BiSbTe$_3$ (space group C2/m, No. 12), nanosheet, 2 layers; HSE06@PBE; calculated smallest direct gap 0.742 eV
Zn$_2$Mn$_3$O$_8$ (space group P6$_3$mc, No. 186), neutral vacancy on the O sublattice (next to 3 Mn and 1 Zn), 26-atom cell, from the pure elements; GGA-PBE; E$_{form}$ 4.4 eV
ZrTiSi4 (space group P2/c), neutral Zr-on-Ti antisite, 36-atom cell, from the pure elements; GGA-PBEsol; E$_{form}$ 0.0 eV
Ga$_2$NP (space group R3m, No. 160); r2SCAN+rVV10 (remark: doubtful: it includes the strain energy of another functional's geometry); heat of formation -0.3 eV/atom
ε-InSe, nanosheet, 1 layer; PBE+D3(BJ); heat of formation -0.4 eV/atom
r-BN (space group R3m); rSCAN (remark: doubtful: it includes the strain energy of another functional's geometry); heat of formation -1.4 eV/atom; vs observed: formation enthalpy = -247.6 kJ/mol (r-BN (rhombohedral), 298 K, derived from measured w-BN to r-BN transformation enthalpy, transformation enthalpy calorimetry)
fluorite-type Al$_2$Cu; LDA; near-Fermi-level density of states (DOS, window half-width ≈ 0.2 eV) 0.277 states/eV per atom; Fermi-surface average of v$_F$ 11.52 10⁵ m/s
Ni2In3 (space group P-3m1), (0001) surface, 10.6 Å film; GGA-PBEsol; average nearest-neighbor distance 2.619 Å; film thickness measured between the outermost atomic centers 8.946 Å; separation of the closest pair of atoms 2.599 Å
GaAlN2 (space group P-4m2), (100) surface, 11.0 Å film; PBE0@PBE; EA 2.9 eV
ordered Cd$_{0.25}$Hg$_{0.5}$Zn$_{0.25}$S (space group Cm, No. 8), (010) facet, 10.3 Å film; GGA-PBE; EA 4.7 eV
Mg8ZnCdO10 (space group R-3m); HSE06; calculated E$_{gap}$ 4.0 eV
ordered Cd$_{0.8}$Zn$_{0.2}$Se$_{0.8}$S$_{0.2}$ (space group Cm, No. 8); PW91; volume per atom 28 A^3/atom
MoAl5 (space group P6322), (10-10) surface, 12.7 Å film; r²SCAN; calculated E$_{gap}$ 0.0 eV
VCrH (space group Cm, No. 8), (010) facet, 5.8 Å film; LDA (remark: doubtful); work function φ 3.6 eV
fluorite-type CoSi2 (space group Fm-3m), (110) surface, 9.4 Å film; RPBE; calculated E$_{gap}$ 0.0 eV
ordered BaHf$_{0.5}$Zr$_{0.5}$O$_3$ (space group P4/mmm, No. 123); GGA-PBEsol; K$_0$ 168 GPa
SnGeSiC (space group Pmn2$_1$, No. 31); r²SCAN; volume per atom 17 A^3/atom
wurtzite GaAs (space group P63mc), (11-20) surface, 12.2 Å film; GGA-PBE; ionization potential (IP) 5.0 eV; vs observed: GaAs (phase not stated): ionisation energy = 5.47 eV (photothreshold)
B$_4$AlSbAs$_4$ (space group Cm, No. 8); GGA-PBE (remark: doubtful); electron band mass 0.44 m0
BeZnO$_2$ (space group I$\bar{4}$2d, No. 122), (110) facet, 6.1 Å film; MACE-MPA-0 (machine-learned potential); surface energy per unit area 1.2 J/m2
ordered Ba$_{0.75}$Ca$_{0.25}$ZrO$_3$ (space group P$\bar{4}$2m, No. 111); LDA (remark: doubtful: it includes the strain energy of another functional's geometry); heat of formation -3.6 eV/atom
HfSi$_4$C$_5$ (space group I$\bar{4}$, No. 82), (100) facet, 7.1 Å film; MS2 (remark: doubtful: the gap is so narrow that the bands may be crossed or inverted); calculated smallest direct gap 0.228 eV
Ge$_2$TiSnO$_6$ (space group R3m, No. 160), Nb dopant on a Ti site, 1 in 4; GGA-PBE; substitution energy 1.2 eV
HfWO$_4$ (space group Cmmm, No. 65), under -1% of biaxial strain in the (001) plane ({001} on the underlying tetragonal axes); GGA-PBE; near-Fermi-level density of states (DOS, window half-width ≈ 0.4 eV) 0.647 states/eV per atom
Ru$_4$IrCu$_3$Al$_6$ (space group Amm2, No. 38), Ga dopant on an Al site (site 3 of 6), 16.7% Ga; r²SCAN; lattice constant a 3.020 Å; b-axis lattice constant 4.126 Å; cell length c 29.58 Å; doped-site bond distance d$_{avg}$, averaged over the 14 nearest neighbours 2.762 Å; volume change per atom 0.277 %
ordered Ge$_{1.5}$Si$_{1.5}$N$_4$ (space group C2, No. 5); r²SCAN (remark: doubtful: it includes the strain energy of another functional's geometry); heat of formation -0.6 eV/atom
TiS (space group P$\bar{6}$m2, No. 187); vdW-DF-cx; near-Fermi-level density of states (DOS, window half-width ≈ 0.4 eV) 0.338 states/eV per atom
CsPbBr$_3$ (space group I4/mcm, No. 140), (100) facet, 4.2 Å film; HSE06@PBE; ionization potential (IP) 6.5 eV; vs observed: CsPbBr3 (Pnma): ionisation energy = 5.91 eV (film, UPS)
MnBi$_2$Te$_4$, neutral Te on the Bi site in a sheet, 28-atom cell; GGA-PBEsol; calculated energy gap between occupied and unoccupied states 0.097 eV
Pt$_2$Ga$_3$, slab cut parallel to the (0001) plane, about 10 Å thick; RPBE; near-Fermi-level density of states (DOS, window half-width ≈ 0.2 eV) 0.186 states/eV per atom
zinc-blende GaSb (space group F$\bar{4}$3m, No. 216); LDA; lattice constant a 6.058 Å; mass density 5.721 g/cm^3; average nearest-neighbor distance 2.623 Å; mean interatomic distance between antimony and its 4 nearest neighbouring atoms 2.623 Å; vs observed: a = 6.095 Å (zincblende), density = 5.66 g/cm³ (sphalerite)
SnGeH, nanosheet, with Cl for the outermost H; GGA-PBEsol (remark: doubtful: the gap is so narrow that the bands may be crossed or inverted); calculated smallest direct gap 0.102 eV